HSE06 run on Sn₅GeTe₇ (C2/m, #12) finished: computed band gap with SOC = 0.00 eV
r²SCAN run on MgZr₃Zn₄ (I4/mmm, #139) finished: real relative permittivity (n² − k²) at 633 nm = 3.0, ε″(633 nm) = 23